With r2SCAN+rVV10, we obtain for the reaction pyrrole → NC4H4* + H* (by N-H scission, opening one of the surface's Si-O bonds) on amorphous SiO2 with 4.1 OH per nm² (1.45 nm² cell) (remark: one patch of a glass that a learned potential made; the slab has a lower form) a H–O bond length of the newly formed bond in the product of 0.97 Å and a N–Si bond length of the newly formed bond in the product of 1.73 Å. With r2SCAN+rVV10, we obtain for the reaction Ru(C5H5)* + H2 → RuH(C5H5)* + H* (with that H on an atom that held the fragment) on amorphous HfO2 with 6.7 OH per nm², carrying the product of O-H* + RuCp2 → O-Ru(C5H5)* + CpH (1.19 nm² cell) (remark: one patch of a glass that a learned potential made) a H–O bond length of the newly formed bond in the product of 1.03 Å and a Ru–H bond length of the newly formed bond in the product of 1.69 Å.